Calculated properties

* YVB4 (space group Pbam), (100) surface, ending in B (out of YVB2) over B, YVB (out of YVB2) and B: r²SCAN outer atoms move out from slab middle (B) -0.25 Å
* BaNb2O6 (space group No. 55), carbon on the oxygen site (C_O), Wyckoff site 4h, x = 0.2, y = 0.54, z = 0.5: r²SCAN with HSE06 band edges (remark: further charges may be stable) transition level above valence band (+4/+2) 2.51 eV, transition level below conduction band (+4/+2) 1.57 eV, transition level above valence band (+2/-2) 2.90 eV, transition level below conduction band (+2/-2) 1.18 eV